Computed values

compound, symmetry, functional, remark, highest phonon wavenumber at q = 0 (without LO–TO splitting) [cm^-1]
hexagonal K2SeO, "P63mc, no. 186", SevenNet-l3i5 (machine-learned potential), doubtful: it relaxed to a cell whose proportions differ from the given one's by over 8%; without LO-TO splitting, 649